DFT results

r2SCAN+rVV10 predicts that O6TaV2 (P42/mnm) has a ρ of 6.68 g/cm3, an energy relative to competing phases of 1 meV per atom, a cohesive energy of 6.81 eV atom⁻¹ and a density of states at the Fermi level of 0.33 per eV per atom. r2SCAN+rVV10 predicts that AcThPSe3 (P21/m) has a magnetic moment per atom of 0.00 Bohr magnetons per atom. r2SCAN meta-GGA predicts that Ba2MnO6Tc (Fm-3m) has a ρ of 6.95 g/cm3, an energy relative to competing phases of 72 meV per atom, a cohesive energy of 5.51 eV atom⁻¹ and a density of states at the Fermi level of 0.32 per eV per atom. DFT (PBE) gives B6Na (Pm-3m) a bulk modulus B_0 of 134 GPa. r2SCAN+U+rVV10 predicts that Cs2NbVBr6 (P-6m2) has a heat of formation of -1.49 eV atom⁻¹. DFT (PBE) predicts that PtSeSn (Pca21) has a heat of formation of -0.56 eV atom⁻¹. r2SCAN+U gives Cr4H3O8 (Pm) a ρ of 4.60 g/cm3 and a density of states at the Fermi level of 0.061 per eV per atom. r2SCAN meta-GGA gives BaV2H5O (I41md) a magnetic moment per atom of 0.00 Bohr magnetons per atom. r2SCAN+rVV10 gives AlSbTeZn (R3m) a bulk modulus B_0 of 54 GPa. r2SCAN meta-GGA predicts that Ti4N5 (C2/m) has a ρ of 4.67 g/cm3, an energy relative to competing phases of 23 meV per atom, a cohesive energy of 6.48 eV atom⁻¹ and a density of states at the Fermi level of 0.21 per eV per atom. DFT (PBE) gives C7Ta5Y3 (R3m) a magnetic moment per atom of 0.00 Bohr magnetons per atom. HSE06 hybrid DFT gives AsLiSr (Pnma) a theoretical band-gap energy of 1.71 eV.